DFT results

r2SCAN+U gives KCr2O4 (P2/m) an electric field gradient Vzz at K of -4.92 ×10²¹ V/m², a ηQ(K) of 0.61, a magnitude of CQ(K) of 7.17 MHz and a max. NQR freq. (K) of 3.80 MHz.

r²SCAN predicts that orthorhombic BaN₆Ti₄ (Cmcm) has an electric field gradient Vzz at Ba of -19.3 ×10²¹ V/m², a ηQ(Ba) of 0.97, a magnitude of CQ(Ba) of 110 MHz and a max. NQR freq. (Ba) of 63.3 MHz.